Computed values

Formula	Case	Method	EA [eV]
gallium(II) telluride	ultrathin sheet	HSE06	3.6
PbSe	sheet, +1% uniaxial strain in its plane, at right angles to a shortest lattice vector	rVV10	3.5
vanadium(IV) sulfide	ultrathin sheet	r²SCAN	5.8
Bi5SbTe9	ultrathin sheet, -1% biaxial strain in its plane	HSEsol	4.2